{"compound": "gallium nitride", "system": "complex of Al substituting for Ga and Ca substituting for Ga, charge +1, spin 1, about C1 symmetry, nucleus: Ga with 4 N at 1.91 to 1.98 Å, 4.07 Å from the atom with the most spin", "method": "HSE06", "remark": "the isotropic part lacks core polarization", "gallium-69 contact hyperfine constant [MHz]": -42.8, "anisotropic part (A∥ − a_iso)/2 of the ⁶⁹Ga hyperfine interaction [MHz]": 0.94}